1. MgTi3N4 (magnesium titanium nitride) in Pm-3m: r²SCAN net magnetic moment μ 0.00 Bohr magnetons per atom
2. Mg8TiSn7N16 in P1: r²SCAN density 4.90 g/cc, formation energy with respect to competing phases 44 meV per atom, cohesive energy per atom 4.27 eV atom⁻¹
3. V2O2ClF in I4/m: r2SCAN+U (remark: the magnetic order is undecided) maximum magnetic moment on an individual atom 1.53 Bohr magnetons, saturation magnetization 0.55 T, E(lowest non-FM order) − E(FM) 0.7 meV per magnetic atom
4. Be4TeO7 in F-43m, temperature: 300: Boltzmann equation in the hybrid HSE06 average lattice thermal conductivity at room temperature (HSE06) 73.2 W/(m K), lattice thermal conductivity along the least conductive direction at room temperature (BTE, HSE06) 73.17 W/(m K), max-to-min anisotropy ratio of the phonon thermal conductivity at room temperature from HSE06 BTE calculations 1.00, average phonon linewidth-to-frequency ratio at room temperature from the Boltzmann transport equation with HSE06 0.30 %, κC/(κP + κC) at room temperature (phonon BTE, HSE06) 1.00 %
5. NiPtO3 (nickel platinum oxide) in R-3, temperature: 300, grain: 50: Boltzmann equation in PET-OMat, on a structure that the potential relaxed and DFT didn't average lattice thermal conductivity at room temperature from the Boltzmann transport equation with a machine-learned potential 20.55 W/(m K), largest eigenvalue of the κl tensor at room temperature (MLIP + BTE) 23.79 W/(m K), phonon thermal conductivity κph in the direction where it is lowest, from the Boltzmann equation with an ML potential at room temperature 14.07 W/(m K), anisotropy factor κ_lat(max)/κ_lat(min) at room temperature from the BTE with MLIP force constants 1.69, orientation-averaged phonon thermal conductivity at room temperature excluding phonon-isotope scattering (BTE with MLIP force constants) 20.79 W/(m K), phonon ⟨Γ/ω⟩ at room temperature (MLIP, BTE) 0.89 %
6. Mg2Si2As3P in C2: r2SCAN, of the electrons alone, at long wavelengths optical anisotropy Δn 0.069, real part of the refractive index 2.908
7. ordered Ga0.5Al0.5N in Pmc2_1: r²SCAN net magnetic moment μ 0.00 Bohr magnetons per atom
8. K-Ga-Al-Sn compound K2GaAlSn4 in Cc: r²SCAN average volume per atom 29.4 Å³ per atom
9. BaCaFeN2 in C2/m: HSE06 theoretical direct gap Eg^dir 1.73 eV
10. Hf3Ni3AlGeAs in C222_1: r²SCAN shear modulus G 88 GPa, elastic modulus (E) 221 GPa
11. Pd4Pt16As5Se11 in P1: r²SCAN D(EF) 0.34 per eV per atom
12. LiPtO(AsO4) in P-1: r²SCAN average volume per atom 11.1 Å³ per atom
13. BaSrZr2S6 (barium strontium zirconium sulfide) in Pmc2_1: r2SCANh average volume per atom 24.4 Å³ per atom
14. RbCoTe2 (rubidium cobalt telluride) in P-3m1: r²SCAN density 5.97 g/cc, cohesive energy per atom 2.96 eV atom⁻¹
15. CdZn3Mn4S8 (cadmium zinc manganese sulfide) in P1: r²SCAN density 3.85 g/cc, formation energy with respect to competing phases 13 meV per atom, cohesive energy per atom 3.64 eV atom⁻¹
16. YZr2B6 in P6/mmm: r²SCAN shear modulus G 212 GPa, elastic modulus (E) 479 GPa
17. NaMgSb (sodium magnesium antimonide) in P4/nmm, temperature: 300: r2SCAN+rVV10 lattice thermal conductivity κL in the c direction at room temperature from the phonon BTE with the r2SCAN functional 1.86 W/(m K)
18. palladium monogermanide in Cmcm: r2SCAN, from the Fermi surface ⟨ωp⟩ 5.84 eV
19. Cu2Si2As3P in Pmn21: r²SCAN B0 85 GPa
20. ZnNiPdO4 (zinc nickel palladium oxide) in P2/m: r2SCAN+U maximum magnetic moment on an individual atom 1.70 Bohr magnetons, saturation magnetization 0.00 T, E(lowest non-FM order) − E(FM) -8.6 meV per magnetic atom
21. TlAu2InTe4 (thallium gold indium telluride) in I222, temperature: 600, bands: hse06, carriers: holes, doping: 19: AMSET without the carriers' screening of phonons (r2SCAN's bands fitted to HSE06's, with spin-orbit coupling) AMSET-calculated hole mobility μh at 600 K 14 cm²/Vs, AMSET hole mobility along the second-best axis at 600 K 10 cm²/Vs, fraction of hole scattering due to polar phonons in the pure crystal at 600 K 86 %, hole POP scattering rate at 600 K (undoped crystal) 95.8 per ps, AMSET carrier mobility at a p-type doping level of 10¹⁹ cm⁻³ and T = 600 K 12 cm²/Vs, p-type conductivity at p = 10¹⁹ cm⁻³ and 600 K (AMSET) 19 S/cm
22. TiO(SeO3) in P2_12_12_1: r2SCAN+rVV10 average volume per atom 12.9 Å³ per atom
23. CsAuSiP2 in Cmme, temperature: 300: Boltzmann equation in r2SCAN average κL (r2SCAN, 300 K) 2.51 W/(m K), r2SCAN BTE phonon thermal conductivity κph in the direction of poorest heat conduction at room temperature 0.56 W/(m K), ratio of κL in the most conductive direction to that in the least conductive at room temperature (Boltzmann transport, r²SCAN) 8.86, mean phonon Γ/ω at room temperature (r2SCAN BTE) 1.80 %, wave-like tunneling fraction of the lattice thermal conductivity at room temperature from the Boltzmann transport equation with r2SCAN 3.00 %
24. ordered SnTe0.5Se0.5 in P2_1/c: HSE06 theoretical direct gap Eg^dir 1.08 eV
25. 2H-tantalum(IV) telluride: r2SCAN+D4 shear modulus G 21 GPa, elastic modulus (E) 52 GPa
26. Li-Be compound LiBe in Fd-3m: r²SCAN average volume per atom 11.1 Å³ per atom
27. ordered Sn0.5Ge0.5Te in R3m: r2SCAN+rVV10 density 5.97 g/cc, formation energy with respect to competing phases 18 meV per atom, cohesive energy per atom 3.29 eV atom⁻¹
28. Mg2SnGeP4 in I-4: HSE06 theoretical direct gap Eg^dir 2.27 eV, theoretical band gap including spin-orbit coupling 2.25 eV, density 3.22 g/cc, formation energy with respect to competing phases 6 meV per atom
29. Li2PbSe3 (lithium lead selenide) in Cmc2_1: HSE06 theoretical direct gap Eg^dir 1.73 eV
30. fluorite-type PtSn2: phonons alone in r2SCAN, at 300 K electron MFP at room temperature from r²SCAN 14.0 nm
31. W5Mo4Re3C12 in P-6: r²SCAN E_f -0.13 eV atom⁻¹
32. Ta4C3S2 in R3m: r²SCAN B0 89 GPa